DFT results

With r2SCAN+rVV10, we obtain for Ag₂MnV₃S₈ (R3m, #160) an E_f of -0.87 eV/atom.
With DFT-r2SCAN, we obtain for Ti₈N (Fm3̄m, #225) an E_f of -0.41 eV/atom.
Calculations on Cs₂HgSnTe₄ (I4̄2m, #121) with r2SCAN+rVV10 yield an E_f of -0.73 eV/atom.
Calculations on ordered Zr₀.₅Ti₁.₅Mn₃Cu (P3m1, #156) with DFT-r2SCAN yield an E_f of -0.12 eV/atom.
With DFT-r2SCAN, we obtain for Heusler ScAu₂In an E_f of -0.69 eV/atom.
With r2SCAN+U, we obtain for LiMg₂Fe₃O₄(BO₃)₂ (Pbam, #55) an E_f of -2.36 eV/atom.
When CeO2 (Fm-3m) is measured, the formation enthalpy is -1088.7 kJ/mol, or -3.7612 eV/atom (298 K). With DFT-r2SCAN, we obtain for ceria (CeO2) (Fm-3m) an E_f of -3.72 eV/atom.
With DFT-r2SCAN, we obtain for Co₃NiAlSi₃ (R3, #146) an E_f of -0.50 eV/atom.
Calculations on LiBe₃AlC₂H₂ (P6₃mc, #186) with DFT-r2SCAN yield an E_f of -0.24 eV/atom.
With r2SCAN+U, we obtain for NiZr₂O₅ (Pnma, #62) an E_f of -3.06 eV/atom.
With r2SCAN+rVV10, we obtain for PNO₅ (Cc, #9) an E_f of -1.14 eV/atom.
Calculations on Ti5Mn8 (Cm) with DFT-r2SCAN yield an E_f of -0.08 eV/atom.
With DFT-HSE06, we obtain for NiMo₂O₆ (P4₂/mnm, #136) an E_f of -1.81 eV/atom.
With DFT-r2SCAN, we obtain for Sc3WN5 (I-4m2) an E_f of -1.39 eV/atom.
With DFT-r2SCAN, we obtain for HoNiPb₅ (C2/m, #12) an E_f of -0.18 eV/atom.
With DFT-r2SCAN, we obtain for Fe₄Ge₃ (P2₁/m, #11) an E_f of 0.00 eV/atom.